crystal  symmetry  system  theory  result
Cu7Zn  Fm-3m, cubic  neutral Cu_Zn defect, 32-atom cell, Cu-rich  PBEsol  formation energy -0.1 eV
NbCuIn2  P4/mmm, tetragonal  neutral Vac_Nb defect, 32-atom cell  r2SCAN  density of states within about 0.4 eV of the Fermi level 0.320 states/eV per atom